Simulation summary

Q: What does HSE06-D3(BJ)//r2SCAN+rVV10 give for the reaction In-O-H* + InMe3 → In-O-InMe2* + CH4 (next cycle's ligand exchange; following O-H* + InMe3 → O-InMe2* + CH4 and then O-InMe2* + H2O → O-InMe(OH)* + CH4 and then O-InMe(OH)* + H2O → O-In(OH)2* + CH4; the grafted In is bonded to one O and one OH of the surface) on α-cristobalite SiO2(101) with 4.9 single silanols per nm² (1.63 nm² cell) (remark: r2SCAN+rVV10 missed its lab check on barriers; the reference surface relaxed to a lower form; the starting fragment isn't quite the equation's)?
A: The reaction barrier with respect to the adsorbed initial state is 0.80 eV, the ΔE$_{TS}$ (vs. separated reactants) is -0.07 eV and the overall ΔE‡ including the desorption step (greatest rise from any state to any that follows it) is 0.80 eV.

Task: estimate the rev-vdW-DF2//r2SCAN+rVV10 result for the etch step (*Si)2SiCl2 + H(g) → (*Si)SiHCl2 + *Si• (H• breaking the Si-Si back bond; once the site has reacted with 1 Cl2) on Si(111) covered by 1 ML Cl (one per top Si atom) (simulation cell with a 1.15 nm² cross-section parallel to the surface) (remark: r2SCAN+rVV10 missed its lab check on barriers; an adsorbed atom starts beneath the surface; includes the strain of a crowded layer; semilocal DFT tends to lower or remove radicals' barriers; the path was followed in a higher electronic state).
Answer: energy barrier from the adsorbed state 0.12 eV, ΔE$_{TS}$ (relative to the separated reactants) 0.05 eV and effective activation energy E$_{a}$,eff (largest uphill climb from any state to a later one) 0.12 eV

Q: What does rev-vdW-DF2//r2SCAN+rVV10 give for the etch step (*Ge)2GeF2 + Cl2(g) → (*Ge)GeClF2 + *GeCl (Cl2 breaking the Ge-Ge back bond; once the site has reacted with 1 F2) on Ge(111) covered by 1 ML F (one per top Ge atom) (simulation cell with a 1.25 nm² cross-section parallel to the surface) (remark: r2SCAN+rVV10 missed its lab check on barriers; a lower path may exist; an adsorbed atom starts beneath the surface)?
A: The energy barrier from the adsorbed state is 0.53 eV, the ΔE$_{TS}$ (relative to the separated reactants) is 0.33 eV and the effective activation energy E$_{a}$,eff (largest uphill climb from any state to a later one) is 0.53 eV.